Simulation summary

PHF2 (P212121) | r2SCAN+rVV10 shifted to the HSE06 gap | refractive index at long wavelengths 1.71 | electronic permittivity 2.91 | refractive index at 589 nm 1.75 | birefringence at long wavelengths 0.248 | birefringence at 589 nm 0.310 | Abbe number 21
AmCrI6 (C2/m) | r2SCAN+U+rVV10 | formation energy -0.89 eV/atom
antifluorite Mg2C | r²SCAN | mean Bader charge (Mg) 1.60 e | mean Bader charge (C) -3.20 e
BiMn2O6P (Pnma) | r2SCAN+U | largest spin moment within a sphere 4.17 μB | mean spin splitting in the top 1 eV of filled states 0.002 eV | mean spin splitting in the bottom 1 eV of empty states 0.010 eV | best other order less best altermagnet 1.1 meV per magnetic atom
TiGeTe (P4/nmm) | HSE | calculated band gap 0.00 eV
Al3Ag4Sr2 (Fmmm) | r²SCAN (remark: elastically unstable) | elastic constant (C44) 29.2 GPa | elastic constant (C55) -33.7 GPa | elastic constant (C66) 33.8 GPa
MgAu6Zn5 (Immm) | r²SCAN | states at the Fermi level 0.22 per eV per atom
Mg2Ag3Sn (P2/m) | r²SCAN | unscreened plasma energy of free electrons 5.16 eV | least unscreened plasma energy over polarisations 4.57 eV | lowest plasmon 9.30 eV | plasmonic quality −ε1/ε2 at 633 nm 0.66 | sunlight absorbed by an opaque piece 26 % | daylight through a 10 nm film 16 %
AgGaGeS4 (I-4) | r²SCAN | field gradient Vzz (Ge) 1.66 ×10²¹ V/m² | field gradient's asymmetry (Ge) 0.00 | quadrupole coupling size (Ge) 7.85 MHz | highest NQR line (Ge) 1.31 MHz | field gradient Vzz (S) 12.7 ×10²¹ V/m² | field gradient's asymmetry (S) 0.99
AlIr2ZrLa (I-4m2) | r²SCAN | mean Bader charge (La) 1.56 e | mean Bader charge (Zr) 1.52 e | mean Bader charge (Ir) -2.37 e | mean Bader charge (Al) 1.65 e
OsRuTe4 (P2/m) | r²SCAN | electrons per atom (filled shells, Ru 4d) 7.5 | band centre from the valence band top (filled shells, Ru 4d) -2.26 eV | electrons per atom (filled shells, Os 5d) 7.3 | band centre from the valence band top (filled shells, Os 5d) -2.40 eV | electrons per atom (filled shells, Te 5s) 1.8 | band centre from the valence band top (filled shells, Te 5s) -12.08 eV
AlAuCu2 (P4/mmm) | r²SCAN | unscreened plasma energy of free electrons 8.70 eV | least unscreened plasma energy over polarisations 8.41 eV | lowest plasmon 15.43 eV | plasmonic quality −ε1/ε2 at 633 nm 0.76 | sunlight absorbed by an opaque piece 24 % | daylight through a 10 nm film 35 %
Ta3HfC2As2 (P3m1) | r²SCAN | nearest neighbours (Ta–C) 2.23 Å | nearest neighbours (Hf–C) 2.28 Å | nearest neighbours (Ta–As) 2.64 Å
CoW4Hf9 (P63/mmc) | r²SCAN | bulk modulus 154 GPa
HgAgBr6 (P-1) | r2SCAN+rVV10 | formation energy -0.21 eV/atom
Hf2Ni2Ag (P4/mbm) | r²SCAN | nearest neighbours (Ni–Ni) 2.52 Å | nearest neighbours (Hf–Ni) 2.61 Å | nearest neighbours (Ni–Ag) 2.79 Å